r2SCAN meta-GGA run on K3InBrCl3 (Pm-3m, no. 221) finished: E_form = -1.8 eV atom⁻¹
DFT (PBE) run on Hf3Ir2Pt13Sn2 (P2/m, no. 10) finished: net spin moment = 0.0 μ_B/atom
optB86b-vdW run on Rb2Au2P2Se6 (C2/m) finished: E_form = -0.5 eV atom⁻¹
r2SCAN+rVV10 run on CsReBr2Cl2 (C2/c, no. 15) finished: magnetic energy difference ΔE = E_other − EFM (lowest-energy other order) = -97 meV per magnetic atom
r2SCAN+D4 run on Ga2Te5 (I4/m, no. 87) finished: net spin moment = 0.0 μ_B/atom
r2SCAN meta-GGA run on K3W2Cl9 (R3m, no. 160) finished: calculated electronic band gap = 1.8 eV
r2SCAN linear response, Monte Carlo run on Mn2FeSi (F-43m, no. 216), transition: Curie finished: TC (linear response) = 693 K
HSE06 hybrid DFT run on LuBiO3 (Pnma, no. 62) finished: calculated Eg (direct) = 3.97 eV